Simulation summary

## BiLaCa (I4/mmm)
r2SCAN+rVV10 results
site moments (La): 0.26 μB